- CsCl-type LaSb (Pm-3m): r²SCAN lattice constant a 3.972 Å, density 6.907 g/cm³, mean distance to the nearest neighbour 3.440 Å, shortest distance from La to another atom 3.440 Å